DFT results

Compound & Space group & System & experimental value & Functional & Remark & WF [eV] \\
\hline
Ni3N & P6322 & (11-20) surface, 11.5 Å film & - & DFT (PBEsol) & - & 4.31 \\
trigonal Te & P3121 & (0001) surface, 11.9 Å film & Te (A8, P3121): work function 4.76 eV (photoelectric) & PBEsol+D3 & - & 5.41 \\
TaHfSe4 & C2/m, No. 12 & free-standing 2D crystal, 1 ML & - & DFT (PBE) & - & 4.79 \\
Sn2CuAu & - & (10-10)-cut slab, around 7 angstroms thick, outermost tin swapped out for gallium & - & revPBE & - & 4.07 \\
Co2MoB4 & - & (001)-cut slab, around 12 angstroms thick, outermost cobalt swapped out for nickel & - & DFT (PBEsol) & - & 5.10 \\
Mo3TaSe8 & Cm, No. 8 & free-standing 2D crystal, N = 2 layers & - & DFT-LDA & - & 5.64 \\
(010)-oriented Al2Ni3Be surface & Cmmm, No. 65 & film 18.0 angstroms in thickness & - & PW91 & - & 4.50 \\
(10-10)-oriented Al2Ru surface & P-3m1, No. 164 & film 14.8 angstroms in thickness & - & DFT (PBEsol) & - & 4.34 \\
tantalum diselenide & - & Cl at the Se position in a sheet, 7.14% Cl substitution & - & DFT (PBE) & - & 5.33 \\
In & Im-3m & (110) surface, 8.1 Å film & In (I4/mmm): work function 4.1 eV (approximate) & DFT (PBE) & - & 3.90 \\
(110)-oriented V2CN surface & P4/mmm, No. 123 & film 8.3 angstroms in thickness & - & DFT-LDA & - & 4.47 \\
FePd & R-3m & (11-20) surface, 4.0 Å film & - & DFT (PBEsol) & - & 4.65 \\
NiAgAl2 & R3m & (11-20) surface, 4.3 Å film & - & DFT (PBE) & - & 4.27 \\
chromium arsenide & - & (010)-cut slab, around 7 angstroms thick, outermost arsenic swapped out for antimony & - & r2SCAN meta-GGA & - & 5.04 \\
tantalum nitride & - & (11-20)-cut slab, around 10 angstroms thick, outermost tantalum swapped out for tungsten & - & r2SCAN meta-GGA & - & 4.88 \\
(001)-oriented MnP-type palladium monogermanide surface & Pnma, No. 62 & film 6.2 angstroms in thickness & - & DFT (PBEsol) & - & 4.40 \\
(100)-oriented PtIrGeSi surface & Pmn21, No. 31 & film 7.2 angstroms in thickness & - & optB88-vdW & - & 5.05 \\
Al2SeS & - & neutral Al vacancy (next to 1 Al and 3 S) in a sheet, 36-atom cell & - & DFT (PBEsol) & doubtful & 5.63 \\
NiCu2 & - & (010) film, about 7 Å thick, with Au for the outermost Cu & - & PBEsol+SOC & - & 5.29 \\
(11-20)-oriented Al2GaCu2 surface & P3m1, No. 156 & film 4.1 angstroms in thickness & - & DFT (PBEsol) & - & 4.52 \\
(010)-oriented beta-TaNO surface & P21/c, No. 14 & film 10.1 angstroms in thickness & - & AM05 & doubtful & 3.12 \\
(0001)-oriented Mo3NaSe3 surface & P63/m, No. 176 & film 6.8 angstroms in thickness & - & vdW-DF-cx & - & 4.07 \\
(10-10)-oriented PtIr surface & R-3m, No. 166 & film 5.5 angstroms in thickness & - & DFT-LDA & - & 5.67 \\
(10-10)-oriented MoVN2 surface & P-3m1, No. 164 & film 4.9 angstroms in thickness & - & DFT-LDA & - & 4.95 \\